First-principles data

DFT (PBE) run on tetragonal HfZrO4 (hafnium zirconium oxide) (I41/a, no. 88) (remark: doubtful: it includes the strain energy of another functional's geometry) finished: E_form = -3.46 eV per atom
vdW-DF-cx run on tetragonal BaCuRuAs2 (barium copper ruthenium arsenide) (I-4m2, no. 119) (remark: doubtful: it includes the strain energy of another functional's geometry) finished: E_form = -0.49 eV per atom
DFT (PBE) run on triclinic TaNbPN (P1, no. 1) (remark: doubtful: it includes the strain energy of another functional's geometry) finished: E_form = -0.82 eV per atom
DFT (r2SCAN) run on sanmartinite (ZnWO4) finished: E_form = -2.15 eV per atom; vs measured: formation enthalpy -1235 kJ/mol (298 K)
DFT (PBEsol) run on ScNbGa2 (P4/mmm) finished: E_form = -0.44 eV per atom
PET-OMAD-S (machine-learned potential) run on Ga3Ge2 (R-3m) finished: E_form = 0.12 eV per atom
DFT (PBE) run on VCrBr3Cl3, two-dimensional (2D) nanosheet (remark: doubtful: it includes the strain energy of another functional's geometry) finished: E_form = -1.09 eV per atom
DFT (PBEsol) run on monoclinic intermetallic Ru5Rh2 (C2/m, no. 12) finished: E_form = 0.06 eV per atom